DFT results

- PdTiSi (space group P4/nmm): SevenNet-0 (machine-learned potential) energy of formation -0.59 eV per atom
- SnGaZnAs₃ (space group Imm2): optB86b-vdW (remark: doubtful: it includes the strain energy of another functional's geometry) energy of formation -0.17 eV per atom
- Mo₃ZrHf₂N₆ (space group P-62m): MS-B86bl energy of formation -0.78 eV per atom
- VMo₃Se₈ (space group Imm2): DFT (LDA) (remark: doubtful: it includes the strain energy of another functional's geometry) energy of formation -0.69 eV per atom